DFT results

Within a mean-field microkinetic model on rev-vdW-DF2 (worse than guessing on published processes), thermal atomic layer deposition of ruthenium on Ru(10-15) from sequential pulses of ruthenocene, O<sub>2</sub> and H<sub>2</sub> (doses: 10 Pa for 2 s then 100 Pa for 10 s then 100 Pa for 10 s, with 5 s purges) (remark: this model missed its lab check; every site acts as a step edge in the model; the precursor already loosens a ligand as it lands; the model has no sink for the precursor's carbon, so any that stays limits growth; the precursor may go on decomposing, so the real window may end far lower; the film may be impure) is found to have a minimum temperature of the ALD window, scanned from 50 to 400 °C of 175 °C. deposition of rhodium on Rh(111) by thermal ALD cycles of Rh(CF3COCHCOCF3)(CO)<sub>2</sub>/HI/H<sub>2</sub> (doses: 10 Pa for 2 s then 100 Pa for 10 s then 100 Pa for 10 s, with 5 s purges, hfac: hexafluoroacetylacetonate) was studied in a mean-field microkinetic model on rev-vdW-DF2 (worse than guessing on published processes) (remark: this model missed its lab check; the model has no sink for the precursor's carbon, so any that stays limits growth; the precursor may go on decomposing, so the real window may end far lower; the film may be impure; by-products leave only because the model's crowding weakens their binding; the window has gaps), where its minimum temperature of the ALD window, scanned from 50 to 400 °C equals 150 °C.